DFT results

crystal  system  functional  remark  result
scission of surface-bound SiI(CH3)3 into surface-bound SiI(CH3)2 and CH3 on Mo(110)  -  harmonic transition-state theory on optB88-vdW//rev-vdW-DF2  the same calculation in rev-vdW-DF2 missed its lab check on barriers; the path may rise further; only an estimate, as no saddle converged; further bonds break past the saddle  log10 of the forward rate constant in s⁻¹ at 200 °C 6.2; log10 of the forward rate constant in s⁻¹ at 300 °C 7.5; log10 of the forward rate constant in s⁻¹ at 400 °C 8.3; log10 of the reactive sticking coefficient at 300 °C 0.0
decomposition of CHCHCCH* to CHCCH* + CH* on the Si-terminated (10-11) facet of hexagonal-phase MoSi2  -  harmonic transition-state theory on r2SCAN+rVV10//rev-vdW-DF2  the same calculation in rev-vdW-DF2 missed its lab check on barriers  log10 of the forward rate constant in s⁻¹ at 200 °C -3.1; log10 of the forward rate constant in s⁻¹ at 300 °C -0.2; log10 of the forward rate constant in s⁻¹ at 400 °C 1.8; log10 k_b (s⁻¹ per site, unit coverages) at 300 °C -0.8
H atom transfer from adsorbed AlH2(CH3O) to the Al-terminated Al3Ta(110) surface, leaving AlH(CH3O)*  -  harmonic transition-state theory on rev-vdW-DF2  this method missed its lab check on barriers  log10 of the forward rate constant in s⁻¹ at 200 °C 6.6; log10 of the forward rate constant in s⁻¹ at 300 °C 7.9; log10 of the forward rate constant in s⁻¹ at 400 °C 8.8; log10 of the reactive sticking coefficient at 300 °C 0.0
the reaction CHCCCHCHC* → CCHCHC* + CHC* on Ir(211)  -  harmonic transition-state theory on optB88-vdW//rev-vdW-DF2  the same calculation in rev-vdW-DF2 missed its lab check on barriers  log10 of the forward rate constant in s⁻¹ at 200 °C 1.3; log10 of the forward rate constant in s⁻¹ at 300 °C 3.3; log10 of the forward rate constant in s⁻¹ at 400 °C 4.8; log10 k_b (s⁻¹ per site, unit coverages) at 300 °C 0.4
the reaction Ru(C6H6)* + O* → Ru* + cyclo[CH(O)CHCHCHCHCH]* on Ru(0001)  -  harmonic transition-state theory on r2SCAN+rVV10//rev-vdW-DF2  the same calculation in rev-vdW-DF2 missed its lab check on barriers; the saddle is only one stage's, and another may be higher; the barrier may be too low, as DFT didn't follow the whole path; DFT didn't follow the whole path  log10 of the forward rate constant in s⁻¹ at 200 °C, per site at unit coverages -13.7; log10 of the forward rate constant in s⁻¹ at 300 °C, per site at unit coverages -9.4; log10 of the forward rate constant in s⁻¹ at 400 °C, per site at unit coverages -6.4; log10 k_b (s⁻¹ per site, unit coverages) at 300 °C 0.6
N2H4* + F* -> NH2NH* + HF* on N/Ti-terminated TiN (100)  -  harmonic transition-state theory on RPBE//rev-vdW-DF2  freeing the products takes more than this barrier; only an estimate, as no saddle converged; a reactant or product has no intact minimum  log10 of the forward rate constant in s⁻¹ at 200 °C, per site at unit coverages 0.8; log10 of the forward rate constant in s⁻¹ at 300 °C, per site at unit coverages 3.0; log10 of the forward rate constant in s⁻¹ at 400 °C, per site at unit coverages 4.6
SiHCH2CHCH2* → CH2CHCH2* + SiH* on Si-terminated IrSi(011) (lattice parameters b < a < c)  -  harmonic transition-state theory on r2SCAN+rVV10//rev-vdW-DF2  the same calculation in rev-vdW-DF2 missed its lab check on barriers  log10 of the forward rate constant in s⁻¹ at 200 °C 5.0; log10 of the forward rate constant in s⁻¹ at 300 °C 6.7; log10 of the forward rate constant in s⁻¹ at 400 °C 7.8; log10 k_b (s⁻¹ per site, unit coverages) at 300 °C 7.6
the reaction AlH(acac)* → AlH* + acac* on Al-terminated RuAl(100)  acac: acetylacetonate  harmonic transition-state theory on r2SCAN+rVV10//rev-vdW-DF2  the same calculation in rev-vdW-DF2 missed its lab check on barriers; an earlier saddle may be higher; the saddle is mainly another motion than the bond's breaking  log10 of the forward rate constant in s⁻¹ at 200 °C -4.5; log10 of the forward rate constant in s⁻¹ at 300 °C -1.1; log10 of the forward rate constant in s⁻¹ at 400 °C 1.2; log10 k_b (s⁻¹ per site, unit coverages) at 300 °C 12.8
surface reaction Hf(NH)Br2_ads → HfBr2_ads + NH_ads at the Hf/N-terminated (100) surface of HfN  -  harmonic transition-state theory on rev-vdW-DF2  this method missed its lab check on barriers; the program warned about an electronic state  log10 of the forward rate constant in s⁻¹ at 200 °C -9.4; log10 of the forward rate constant in s⁻¹ at 300 °C -5.4; log10 of the forward rate constant in s⁻¹ at 400 °C -2.7; log10 k_b (s⁻¹ per site, unit coverages) at 300 °C 7.8
surface step TiBr2* + H* ⟶ TiBr* + HBr* on Al3Ti(110) terminated by Al  -  harmonic transition-state theory on optB88-vdW//rev-vdW-DF2  the same calculation in rev-vdW-DF2 missed its lab check on barriers  log10 of the forward rate constant in s⁻¹ at 200 °C, per site at unit coverages -10.0; log10 of the forward rate constant in s⁻¹ at 300 °C, per site at unit coverages -5.9; log10 of the forward rate constant in s⁻¹ at 400 °C, per site at unit coverages -2.9
CH(ad) + O(ad) → C(ad) + OH(ad) on (211)-oriented Rh  -  harmonic transition-state theory on rev-vdW-DF2  this method missed its lab check on barriers  log10 of the forward rate constant in s⁻¹ at 200 °C, per site at unit coverages 2.8; log10 of the forward rate constant in s⁻¹ at 300 °C, per site at unit coverages 4.5; log10 of the forward rate constant in s⁻¹ at 400 °C, per site at unit coverages 5.8; log10 k_b (s⁻¹ per site, unit coverages) at 300 °C 2.2
reaction Ni(EtCp)2* + H* → Ni(EtCp)* + EtCpH* on Ni/Si-terminated NiSi(111)  EtCpH: 1-ethylcyclopentadiene  harmonic transition-state theory on optB88-vdW//rev-vdW-DF2  the same calculation in rev-vdW-DF2 missed its lab check on barriers; the path may rise further; only an estimate, as no saddle converged  log10 of the forward rate constant in s⁻¹ at 200 °C, per site at unit coverages -5.8; log10 of the forward rate constant in s⁻¹ at 300 °C, per site at unit coverages -2.4; log10 of the forward rate constant in s⁻¹ at 400 °C, per site at unit coverages -0.1; log10 k_b (s⁻¹ per site, unit coverages) at 300 °C -20.3
the reaction SiF3* → SiF2* + F* on W(110)  -  harmonic transition-state theory on r2SCAN+rVV10//rev-vdW-DF2  the same calculation in rev-vdW-DF2 missed its lab check on barriers  log10 of the forward rate constant in s⁻¹ at 200 °C 6.0; log10 of the forward rate constant in s⁻¹ at 300 °C 7.2; log10 of the forward rate constant in s⁻¹ at 400 °C 8.0; log10 k_b (s⁻¹ per site, unit coverages) at 300 °C 9.0
AlH(N(CH3)3)* → AlH* + N(CH3)3* on Al/Ir-terminated IrAl(110)  -  harmonic transition-state theory on RPBE//rev-vdW-DF2  a bond is so stretched that an adsorbate may be little more than its pieces; the saddle has no imaginary mode on a rigid slab  log10 of the forward rate constant in s⁻¹ at 200 °C 2.5; log10 of the forward rate constant in s⁻¹ at 300 °C 4.2; log10 of the forward rate constant in s⁻¹ at 400 °C 5.4
the reaction Ti(CH3)Cl2* → Ti(CH3)Cl* + Cl* on Si-terminated C54-TiSi2(111)  -  harmonic transition-state theory on r2SCAN+rVV10//rev-vdW-DF2  the same calculation in rev-vdW-DF2 missed its lab check on barriers; a pose that displaces a surface atom is lower  log10 of the forward rate constant in s⁻¹ at 200 °C 9.5; log10 of the forward rate constant in s⁻¹ at 300 °C 10.1; log10 of the forward rate constant in s⁻¹ at 400 °C 10.5
the reaction Ta(NH3)Br* → Ta(NH3)* + Br* on N-terminated ε-TaN(10-11)  -  harmonic transition-state theory on optB88-vdW//rev-vdW-DF2  the same calculation in rev-vdW-DF2 missed its lab check on barriers  log10 of the forward rate constant in s⁻¹ at 200 °C 10.1; log10 of the forward rate constant in s⁻¹ at 300 °C 10.6; log10 of the forward rate constant in s⁻¹ at 400 °C 11.0; log10 k_b (s⁻¹ per site, unit coverages) at 300 °C 10.6
reaction H2* + O* → OH* + H* on Mo/N-terminated β-Mo2N(001)  -  harmonic transition-state theory on RPBE//rev-vdW-DF2  -  log10 of the forward rate constant in s⁻¹ at 200 °C, per site at unit coverages 7.4; log10 of the forward rate constant in s⁻¹ at 300 °C, per site at unit coverages 8.3; log10 of the forward rate constant in s⁻¹ at 400 °C, per site at unit coverages 9.0; log10 k_b (s⁻¹ per site, unit coverages) at 300 °C 8.1
the reaction CF2C(O)CHC(CF)O* → CC(O)CHC(CF2)O* + F* on Cu(111)  -  harmonic transition-state theory on optB88-vdW//rev-vdW-DF2  the same calculation in rev-vdW-DF2 missed its lab check on barriers  log10 of the forward rate constant in s⁻¹ at 200 °C 7.5; log10 of the forward rate constant in s⁻¹ at 300 °C 8.6; log10 of the forward rate constant in s⁻¹ at 400 °C 9.4; log10 k_b (s⁻¹ per site, unit coverages) at 300 °C 5.5
decomposition of adsorbed SiH2OCH(CH2N(CH3)2)(CH3) to adsorbed dmap and SiH2 on silicon-terminated NiSi2(111)  dmap: 1-dimethylamino-2-propoxide  harmonic transition-state theory on rev-vdW-DF2  this method missed its lab check on barriers  log10 of the forward rate constant in s⁻¹ at 200 °C 5.7; log10 of the forward rate constant in s⁻¹ at 300 °C 7.1; log10 of the forward rate constant in s⁻¹ at 400 °C 8.1; log10 k_b (s⁻¹ per site, unit coverages) at 300 °C 6.6
F atom transfer from adsorbed SiF2 to the Si-terminated CoSi2(111) surface, leaving SiF*  -  harmonic transition-state theory on RPBE//rev-vdW-DF2  -  log10 of the forward rate constant in s⁻¹ at 200 °C 1.3; log10 of the forward rate constant in s⁻¹ at 300 °C 3.3; log10 of the forward rate constant in s⁻¹ at 400 °C 4.7; log10 k_b (s⁻¹ per site, unit coverages) at 300 °C 4.6; log10 of the reactive sticking coefficient at 300 °C -0.5
Br atom transfer from adsorbed SiH2Br2 to the Si-terminated Mo3Si(110) surface, leaving SiH2Br*  -  harmonic transition-state theory on r2SCAN+rVV10//rev-vdW-DF2  the same calculation in rev-vdW-DF2 missed its lab check on barriers; it probably has a faster way to split  log10 of the forward rate constant in s⁻¹ at 200 °C 10.3; log10 of the forward rate constant in s⁻¹ at 300 °C 10.7; log10 of the forward rate constant in s⁻¹ at 400 °C 10.9; log10 k_b (s⁻¹ per site, unit coverages) at 300 °C 10.4; log10 of the reactive sticking coefficient at 300 °C 0.0
cyclo[CH(SiCl)CHCHCHCH]* → cyclo[CH(Si)CHCHCHCH]* + Cl* on Ni-terminated δ-Ni2Si(100) (axes b < a < c)  -  harmonic transition-state theory on optB88-vdW//rev-vdW-DF2  the same calculation in rev-vdW-DF2 missed its lab check on barriers; no saddle, as the path falls straight to the products  log10 of the forward rate constant in s⁻¹ at 200 °C 12.1; log10 of the forward rate constant in s⁻¹ at 300 °C 12.2; log10 of the forward rate constant in s⁻¹ at 400 °C 12.2; log10 k_b (s⁻¹ per site, unit coverages) at 300 °C 9.9
surface reaction AlH(CH2CHCH2)_ads → AlH_ads + CH2CHCH2_ads at the Al/Ni-terminated (110) surface of NiAl  -  harmonic transition-state theory on RPBE//rev-vdW-DF2  -  log10 of the forward rate constant in s⁻¹ at 200 °C 0.3; log10 of the forward rate constant in s⁻¹ at 300 °C 2.3; log10 of the forward rate constant in s⁻¹ at 400 °C 3.7; log10 k_b (s⁻¹ per site, unit coverages) at 300 °C 8.4
TiCl4* + H* → TiCl3* + HCl* on the Si-terminated TiSi(210) surface (b < c < a)  -  harmonic transition-state theory on optB88-vdW//rev-vdW-DF2  the same calculation in rev-vdW-DF2 missed its lab check on barriers  log10 of the forward rate constant in s⁻¹ at 200 °C, per site at unit coverages -2.0; log10 of the forward rate constant in s⁻¹ at 300 °C, per site at unit coverages 0.7; log10 of the forward rate constant in s⁻¹ at 400 °C, per site at unit coverages 2.6; log10 k_b (s⁻¹ per site, unit coverages) at 300 °C 9.3
the reaction CH2C(OH)CHCO* → CH2C(O)CHCO* + H* on Ni(111)  -  harmonic transition-state theory on RPBE//rev-vdW-DF2  -  log10 of the forward rate constant in s⁻¹ at 200 °C 6.1; log10 of the forward rate constant in s⁻¹ at 300 °C 7.2; log10 of the forward rate constant in s⁻¹ at 400 °C 8.1; log10 k_b (s⁻¹ per site, unit coverages) at 300 °C 5.9; log10 of the reactive sticking coefficient at 300 °C -5.5
SiH3OH* → SiH3* + OH* on Si-terminated Mo5Si3(110)  -  harmonic transition-state theory on optB88-vdW//rev-vdW-DF2  the same calculation in rev-vdW-DF2 missed its lab check on barriers  log10 of the forward rate constant in s⁻¹ at 200 °C -0.4; log10 of the forward rate constant in s⁻¹ at 300 °C 1.9; log10 of the forward rate constant in s⁻¹ at 400 °C 3.4; log10 k_b (s⁻¹ per site, unit coverages) at 300 °C -0.9; log10 of the reactive sticking coefficient at 300 °C -4.5
H atom transfer from adsorbed CH3CH to the Si-terminated NbSi2(10-12) surface, leaving CH2CH*  -  harmonic transition-state theory on rev-vdW-DF2  this method missed its lab check on barriers  log10 of the forward rate constant in s⁻¹ at 200 °C 7.6; log10 of the forward rate constant in s⁻¹ at 300 °C 8.5; log10 of the forward rate constant in s⁻¹ at 400 °C 9.2; log10 k_b (s⁻¹ per site, unit coverages) at 300 °C 7.4
surface reaction ScCp2Cl(ads) + AlCl3(ads) → ScCp2(ads) + AlCl4(ads) on Al/Sc-terminated Al3Sc(111)  -  harmonic transition-state theory on RPBE//rev-vdW-DF2  further bonds break past the saddle  log10 of the forward rate constant in s⁻¹ at 200 °C, per site at unit coverages 2.9; log10 of the forward rate constant in s⁻¹ at 300 °C, per site at unit coverages 4.6; log10 of the forward rate constant in s⁻¹ at 400 °C, per site at unit coverages 5.7; log10 k_b (s⁻¹ per site, unit coverages) at 300 °C 12.8
the reaction SiClOC(CH3)(CHC(CH3)(O))* → acac* + SiCl* on Ru/Si-terminated CsCl-type RuSi(110)  acac: acetylacetonate  harmonic transition-state theory on r2SCAN+rVV10//rev-vdW-DF2  the same calculation in rev-vdW-DF2 missed its lab check on barriers; no saddle was found on the path  log10 of the forward rate constant in s⁻¹ at 200 °C 6.3; log10 of the forward rate constant in s⁻¹ at 300 °C 7.7; log10 of the forward rate constant in s⁻¹ at 400 °C 8.7; log10 k_b (s⁻¹ per site, unit coverages) at 300 °C 11.4
HI* → H* + I* on Al-terminated θ-CuAl2(001)  -  harmonic transition-state theory on rev-vdW-DF2  this method missed its lab check on barriers  log10 of the forward rate constant in s⁻¹ at 200 °C 12.5; log10 of the forward rate constant in s⁻¹ at 300 °C 12.4; log10 of the forward rate constant in s⁻¹ at 400 °C 12.4; log10 k_b (s⁻¹ per site, unit coverages) at 300 °C 0.1; log10 of the reactive sticking coefficient at 300 °C -0.1
cleavage of adsorbed CH3C into CH3* and C* at the γ-TiAl(110) surface terminated by Al atoms  -  harmonic transition-state theory on optB88-vdW//rev-vdW-DF2  the same calculation in rev-vdW-DF2 missed its lab check on barriers  log10 of the forward rate constant in s⁻¹ at 200 °C -0.6; log10 of the forward rate constant in s⁻¹ at 300 °C 1.7; log10 of the forward rate constant in s⁻¹ at 400 °C 3.4